Within DFT-LDA, ScB5N6 in R32 (under an applied pressure of 0.5 GPa) is found to have a mean electron mass of 0.66 electron masses. HfTi3Se8 in Cm was studied in GFN1-xTB (tight binding) (remark: doubtful: the gap is so narrow that the bands may be inverted), where its mean electron mass equals 3.95 electron masses. ScGaO3 in C2/m was studied in DFT (PBEsol), where its mean electron mass equals 0.43 electron masses. KMgLuN2 in P-4m2 (under an applied pressure of 3 GPa) was studied in DFT (PBEsol), where its mean electron mass equals 0.34 electron masses. Sn2PtS4Se2 in P-3m1 was studied in DFT-LDA (remark: doubtful: the gap is so narrow that the bands may be inverted), where its mean electron mass equals 0.32 electron masses. Y2GeMoS8 in I-4m2 was studied in DFT (PBEsol), where its mean electron mass equals 0.51 electron masses. KSn2Cl5 in I4/mcm (under an applied pressure of 1 GPa) was studied in r2SCAN meta-GGA (remark: doubtful), where its mean electron mass equals 0.48 electron masses. Within DFT (PBEsol), PbSrHf2O6 in P4/mmm (at the lattice parameters of BaSrHf2O6) (remark: doubtful) is found to have a mean electron mass of 0.46 electron masses. NaTlO in P6_3mc (+1% equibiaxial strain in (0001), other strain components zero) was studied in WC, where its mean electron mass equals 0.27 electron masses. SnSi7C8 in Pm ((001) in-plane biaxial strain of +1.5%) was studied in revPBE (remark: doubtful), where its mean electron mass equals 0.37 electron masses. GaAlSb2 in Cm (+0.8% uniaxial deformation along [001]) was studied in DFT (PBE), where its mean electron mass equals 0.09 electron masses. Within revTPSS, BST50 in Pm is found to have a mean electron mass of 0.74 electron masses. Ge3Si3N8 in P-6 (-2.25% biaxial strain in the (0001) plane) was studied in DFT (PBE), where its mean electron mass equals 0.40 electron masses. Within DFT (PBE), Na2TaSbO6 in R-3 is found to have a mean electron mass of 0.46 electron masses. Within DFT (PBEsol), Sr2Pb2ZrSnTi2O12 in I4mm (remark: doubtful) is found to have a mean electron mass of 0.72 electron masses. InGaSSe in P3m1 ((0001) in-plane biaxial strain of -1.5%) was studied in DFT-LDA, where its mean electron mass equals 0.11 electron masses. Within GLLB-SC, Al8P7As in Cm (+2% biaxial strain in the (010) plane, other dimensions held) (remark: doubtful) is found to have a mean electron mass of 0.23 electron masses. Within SCAN, Li2H2SeO5 in P21 (-2.4% uniaxial strain along [001]) is found to have a mean electron mass of 0.75 electron masses. Pb2CuTeO6 in I4/m (+2% biaxial strain in the (001) plane) was studied in r2SCAN meta-GGA, where its mean electron mass equals 1.17 electron masses. ZnCdGaAl3O8 in R3m ((0001) in-plane biaxial strain of +0.75%) was studied in DFT (PBEsol), where its mean electron mass equals 0.29 electron masses. Within DFT-LDA, AlBN2 in Pmma (under an applied pressure of 4.5 GPa) is found to have a mean electron mass of 0.54 electron masses. WS3 in P21/c was studied in r2SCAN meta-GGA, where its mean electron mass equals 0.43 electron masses. zinc metasilicate in Ibam (+0.75% uniaxial deformation along [100]) was studied in r2SCAN meta-GGA, where its mean electron mass equals 0.47 electron masses. Cu2Al2Se3Te in C2 (+1.6% uniaxial strain along [100], other dimensions held) was studied in DFT (PBE), where its mean electron mass equals 0.10 electron masses.